Calculated properties

TiNb2Ga2, (100) slab, about 14 Å thick, orientation given in the ordered crystal's axes, with aluminum in place of the outermost gallium
functional: DFT-r2SCAN
remark: doubtful
work function φ: 3.99 eV

Y2Ge3N4O3 (space group P-42_1m), (100) slab, 3.9 Å thick
functional: DFT-PBEsol
VBM depth below vacuum: 4.65 eV

Hf2TlC (space group P6_3/mmc), nitrogen replacing carbon (N_C), sublattice concentration 1/8
functional: DFT-HSE06
remark: doubtful: it includes the strain energy of another functional's geometry
substitution energy: -1.38 eV

Zr2PtNi3Si4 (space group P-4m2), neutral silicon-on-platinum antisite defect (Si_Pt), 40 atoms per supercell
functional: DFT-PBEsol
density of states within about 0.4 eV of the Fermi energy: 0.409 states/eV per atom